Within r2SCAN, P42/nmc-phase HfO2 whose cation sites are 6.25% Mg and whose O sites are 3.12% vacant, the vacancies compensating the dopant (zero external stress, random alloy modelled by one Hf30Mg2O62 SQS) (remark: not checked against measurements; the tetragonal cell is distorted, and is tetragonal only on average) is found to have a theoretical E_g (counting any defect levels) of 4.86 eV.
Within LDA, perovskite GdScO3 ((001) film at -1% biaxial strain, space group P21/m) (remark: not checked against measurements; 4f levels left out) is found to have a theoretical E_g of 4.43 eV.
Within HSE06 on r²SCAN+rVV10 geometries, wurtzite GaN co-doped with Ca (25% of cation sites) and Hf (25% of cation sites) (fully relaxed, one Ga24Ca12Hf12N48 SQS, uniform switching through the layered hexagonal (P6_3/mmc) structure) is found to have a theoretical E_g (at the transition state) of 2.29 eV.
Within rev-vdW-DF2, a 5-layer stack of GaS in AbbA BccB CaaC AbbA BccB stacking (stacking listed bottom to top, anions in uppercase) (remark: not checked against measurements) is found to have a theoretical E_g of 1.68 eV.
Within LDA, wurtzite AlN co-doped with Mg (8.33% of cation sites) and Hf (8.33% of cation sites) ((0001) film, -1% biaxial strain, one Al40Mg4Hf4N48 SQS) (remark: the same calculation in HSE06 missed its lab check) is found to have a theoretical E_g (counting any defect levels) of 2.73 eV.
Within HSE06 on r²SCAN+rVV10 geometries, antipolar orthorhombic (Pbca) ZrO2 with Ta on 12.5% of the cation sites and N on 6.25% of the anion sites (stress-free, one quasi-random Zr28Ta4O60N4 cell) (remark: not checked against measurements) is found to have a theoretical E_g (counting any defect levels) of 4.15 eV.
perovskite SrTiO3 with 4 Sr replaced by Ba in a supercell of 8 formula units (one quasi-random cell, (001) film at +2% biaxial strain, space group Ama2) was studied in DD-PBE0 on r²SCAN+rVV10 geometries (remark: not checked against measurements; for one orientation of the dopants), where its theoretical E_g equals 3.78 eV.
Within HSE06, monoclinic (P21/c) HfO2 where Y and Sc occupy 6.25% and 6.25% of the cation sites and compensating vacancies occupy 3.12% of the O sites (zero external stress, random alloy modelled by one Hf28Y2Sc2O62 SQS) (remark: not checked against measurements) is found to have a theoretical E_g (counting any defect levels) of 5.45 eV.
tetragonal P42/nmc HfO2 with Al and Ta substituting 3.12% and 3.12% of the cations, respectively (zero external stress, random alloy modelled by one Hf30AlTaO64 SQS) was studied in r2SCAN (remark: not checked against measurements; the tetragonal cell is distorted, and is tetragonal only on average), where its theoretical E_g (counting any defect levels) equals 4.51 eV.
Within HSE06 on r²SCAN+rVV10 geometries, Mg/O co-substituted wurtzite AlN (2.08% of cation sites Mg, 2.08% of anion sites O) (fully relaxed, one Al47MgN47O SQS, uniform switching through the layered hexagonal (P6_3/mmc) structure) is found to have a theoretical E_g (at the transition state) of 4.60 eV.
layered hexagonal (held flat) GaN with Sc on 33.3% of the cation sites (clamped to the wurtzite phase's (0001) plane at +2% biaxial strain, one quasi-random Ga32Sc16N48 cell) was studied in r2SCAN (remark: the same calculation in HSE06 missed its lab check), where its theoretical E_g (counting any defect levels) equals 2.27 eV.
polar orthorhombic (Pca21) Hf0.25Zr0.75O2 with Ce on 6.25% of the cation sites (stress-free, one quasi-random Zr23Hf7Ce2O64 cell) was studied in HSE06 (remark: not checked against measurements), where its theoretical E_g (counting any defect levels) equals 4.11 eV.